Computed values

Q: What does B3LYP give for Ba3Gd2P4S16 in Pbcn, #60?
A: The spin moment per Gd atom is 6.99 Bohr magnetons.

Q: What does rev-vdW-DF2 give for Gd5Si3 in P63/mcm, #193?
A: The spin moment per Gd atom is 7.11 Bohr magnetons.

Task: estimate the vdW-DF2 result for LiGdF4 in I41/a, #88.
Answer: spin moment per Gd atom 6.84 Bohr magnetons

Task: estimate the HSE06+D3 result for Gd4GaSbS9 in Aea2.
Answer: spin moment per Gd atom 6.98 Bohr magnetons

Task: estimate the RPBE result for GdRu2 in P63/mmc.
Answer: spin moment per Gd atom 7.00 Bohr magnetons and spin moment per Ru atom 0.20 Bohr magnetons

Q: What does r²SCAN0 give for gadolinium gallium garnet (Gd3Ga5O12)?
A: The spin moment per Gd atom is 6.92 Bohr magnetons.

Task: estimate the optB86b-vdW result for GdRh2Si2 in I4/mmm, #139.
Answer: spin moment per Gd atom 7.00 Bohr magnetons

Q: What does RPBE give for double perovskite Ba2GdNbO6 in I4/m, #87?
A: The spin moment per Gd atom is 6.79 Bohr magnetons.